Computed values

When Tl2PtCl6 (Fm-3m) is calculated with r²SCAN+rVV10, the Vzz(Tl) is 0.00 ×10²¹ V/m², the Vzz(Pt) is 0.00 ×10²¹ V/m², the Vzz(Cl) is 25.8 ×10²¹ V/m², the EFG asymmetry (Cl) is 0.00, the magnitude of CQ(Cl) is 51.0 MHz and the highest nuclear quadrupole resonance frequency of chlorine is 25.5 MHz.